Computed values

formula & symmetry & system & functional & remark & top zone-centre optical mode [1/cm] & experimental value \\
\hline
stannite Cu2ZnGeSe4 & I-42m & - & PET-OMat-S (machine-learned potential) & without LO-TO splitting & 250 & - \\
hexagonal strontium telluride (SrTe) & P63/mmc, No. 194 & at 3 GPa & PET-MAD-S 1.6 (machine-learned potential) & without LO-TO splitting & 177 & - \\
tetragonal AgCOsY2 & P4/mmm, No. 123 & - & r²SCAN & without LO-TO splitting & 791 & - \\
monoclinic AgS4Sn2Y & P2/m, No. 10 & -2% uniaxial strain along [001] & PBEsol & without LO-TO splitting & 281 & - \\
trigonal NiPtSn2 & P-3m1, No. 164 & on the lattice of NiPtBi2 & PBEsol & without LO-TO splitting & 197 & - \\
orthorhombic AtCl2Li3 & Imm2, No. 44 & - & HSE06 & without LO-TO splitting & 371 & - \\
rhombohedral Al2BGaSb4 & R3m, No. 160 & - & PET-OMat-S (machine-learned potential) & without LO-TO splitting & 531 & - \\
trigonal PtSe6SnTi & P312, No. 149 & at 1.5 GPa & rVV10 & without LO-TO splitting & 217 & - \\
LiZrIrSn & F-43m & - & LDA & without LO-TO splitting & 395 & - \\
L12 Pt3In & Pm-3m & - & optB86b-vdW & without LO-TO splitting & 182 & - \\
tetragonal Cd4Co & I4/m, No. 87 & +2.25% biaxial strain in the (001) plane & HSE06 & without LO-TO splitting & 196 & - \\
tetragonal Be4CsP3 & P4/mmm, No. 123 & +2% uniaxial strain along [100], other dimensions held & PBEsol & without LO-TO splitting & 600 & - \\
monoclinic tin (Sn) & C2/m, No. 12 & - & r²SCAN & without LO-TO splitting & 201 & Sn (β-Sn, I41/amd): highest zone-centre phonon = 132.5 cm⁻¹ (Γ5 mode, neutron scattering) \\
trigonal Al6AsP4Sb & P3m1, No. 156 & - & r²SCAN & without LO-TO splitting & 464 & - \\
monoclinic ordered In0.25Al0.75P0.5Sb0.5 & C2, No. 5 & on the lattice of InGa3P2Sb2 & PBEsol & without LO-TO splitting & 430 & - \\
rhombohedral copper aluminum ditelluride (CuAlTe2) & R3m, No. 160 & - & r²SCAN & without LO-TO splitting & 374 & - \\